Simulation summary

At the DD-PBE0 on HSE06 geometries level, Cd on Ga's site next to Cd on Ga's site in wurtzite GaN (P63mc) (charge +1, spin 3/2, about C1 symmetry, nucleus: Ga with 4 N at 1.90 to 1.96 Å, 4.09 Å from the atom with the most spin) (remark: the isotropic part lacks core polarization) shows a gallium-69 contact hyperfine constant of -32.4 MHz and an anisotropic part (A∥ − a_iso)/2 of the ⁶⁹Ga hyperfine interaction of 0.96 MHz.
At the r²SCAN on HSE06 geometries level, Br replacing O in beta-gallium(III) oxide (#12) (charge +2, spin 1/2, on the O site with 3 Ga at a mean 1.91 Å, about C1 symmetry, nucleus: Ga with 4 O at 1.80 to 1.93 Å, 1.93 Å from the atom with the most spin) (remark: this charge is never the stable one; the isotropic part lacks core polarization; in a test radical the isotropic part was over 25% off the all-electron value) shows a gallium-69 contact hyperfine constant of -49.3 MHz and an anisotropic part (A∥ − a_iso)/2 of the ⁶⁹Ga hyperfine interaction of -1.58 MHz.
At the PBEsol on HSE06 geometries level, interstitial Ti in zinc-blende GaAs (F-43m) (charge +2, spin 1, about C3v symmetry, nucleus: Ga with 4 As at 2.38 to 2.56 Å and 1 Ti at 2.66 Å, 2.66 Å from the atom with the most spin, mean of 3 alike) (remark: the isotropic part lacks core polarization) shows a gallium-69 contact hyperfine constant of 7.59 MHz and an anisotropic part (A∥ − a_iso)/2 of the ⁶⁹Ga hyperfine interaction of 3.97 MHz.
According to PBEsol on HSE06 geometries, a pair made of a P vacancy and Si replacing Ga in zincblende gallium(III) phosphide (#216) (charge +1, spin 1/2, about Cs symmetry, nucleus: Ga with 4 P at 2.35 to 2.39 Å, 3.9 Å from the atom with the most spin) (remark: this charge is never the stable one; the isotropic part lacks core polarization) has a gallium-69 contact hyperfine constant of 75.1 MHz and an anisotropic part (A∥ − a_iso)/2 of the ⁶⁹Ga hyperfine interaction of 5.97 MHz.